Simulation summary

At the rMS-RPBEl level, Pd2AgZn (P4/mmm) (remark: doubtful) shows a mean Fermi velocity of 9.640 10⁵ m/s.
At the TM level, tetragonal CuAg2Sn intermetallic (I4/mmm, no. 139) (remark: doubtful) shows a mean Fermi velocity of 10.18 10⁵ m/s.
According to r2SCAN, rhombohedral RuCuAl2 intermetallic (R3m, no. 160) (remark: doubtful) has a mean Fermi velocity of 5.158 10⁵ m/s.
According to r2SCAN, hexagonal LaRuZn intermetallic (P-6m2, no. 187) (remark: doubtful) has a mean Fermi velocity of 3.437 10⁵ m/s, a Drude plasma energy (along c) of 2.061 eV and a resistivity times mean free path, ρλ (along c) of 46.99 10⁻¹⁶ Ω m².
At the r2SCAN-L level, tetragonal Cd2PtAg intermetallic (P4/mmm, no. 123) (remark: doubtful) shows a mean Fermi velocity of 8.677 10⁵ m/s.
At the LDA level, hexagonal SrCuAg intermetallic (P-6m2, no. 187) (remark: doubtful) shows a mean Fermi velocity of 6.605 10⁵ m/s.
According to r2SCAN, CaYPt2 (P4/mmm) (+1.5% uniaxial strain along [001], other dimensions held) (remark: doubtful) has a mean Fermi velocity of 6.956 10⁵ m/s.